Simulation summary

When CsBiMgTeO6 (space group P312) is calculated with r2SCAN+rVV10, the mean atomic volume is 19.2 Å³/atom.
We ran r2SCAN+rVV10 on ScAl3Te6 (space group P-31c) and found that its bulk modulus B0 is 14 GPa.
We ran r²SCAN on ordered Cd0.25Zn0.75InGeN3 (space group P1) and found that its crystal binding energy relative to isolated atoms is 3.85 eV/atom.
When Ti8C2N5 (space group Immm) is calculated with GGA-PBEsol, the ΔEf is -1.61 eV/atom.
When a (010) slab of YTiO2N (space group P212121) (slab: large) is calculated with the study of adsorption in HSE06+D4 (starting from r2SCAN's structures), the HSE06+D4 adsorption energy of hydrogen is -0.51 eV.
When a (01-13) slab of Cr3Ta9S16 (space group P-3m1) is calculated with r²SCAN, the surface energy σ is 1.12 J/m^2.
When half-Heusler TaRuSb is calculated with r2SCAN+rVV10, the shear modulus is 79 GPa and the Young's modulus (Y) is 209 GPa.
When AgAlSi2As4 (space group I-4) is calculated with HSE, the net magnetic moment μ is 0.00 μ_B/atom.
We ran HSE on Ag2ZnCl4 (space group Pnma) and found that its calculated Eg (direct) is 3.49 eV.
When PdAu3Re4N8 (space group P63/mmc) (rich: N) is calculated with r²SCAN, the surface formation energy of the most favourable termination of the easiest face at the N-rich extreme is 1.33 J/m^2.
We ran r2SCAN+U on a (001) slab of ramsdellite manganese dioxide (on: anion) and found that its H adsorption energy at an anion site is -2.19 eV.
When Si4N5 (space group C2/m) is calculated with r²SCAN, the ΔEf is -1.16 eV/atom.
When tricalcium silicate (Ca3SiO5) (space group P4/nmm) is calculated with r²SCAN, the density is 3.08 g/cm^3, the decomposition energy (negative if stable) is 19 meV atom⁻¹ and the crystal binding energy relative to isolated atoms is 6.07 eV/atom. In experiments on Ca3SiO5 (hatrurite, R3m), the density is 3.02 g/cm³.
When CuZn2InSe4 (space group I-42m) is calculated with r²SCAN, the density is 5.49 g/cm^3, the decomposition energy (negative if stable) is 5 meV atom⁻¹ and the crystal binding energy relative to isolated atoms is 3.12 eV/atom.
When a (001) slab of γ-titanium aluminide is calculated with r²SCAN, the surface energy σ is 2.31 J/m^2.
When the (001) surface of NiFe2O4 (space group P4122) is calculated with r²SCAN (remark: may be polar), the surface energy σ is 1.55 J/m^2.